DFT results

grain boundary diffusion of F in bcc W along the Σ3(111)[1-10] symmetric tilt boundary | r2SCAN meta-GGA (remark: this method missed its lab check) | E$_{m}$(F_i) along [1-10]: 0.55 eV | E$_{m}$(F_i) along [11-2]: 0.55 eV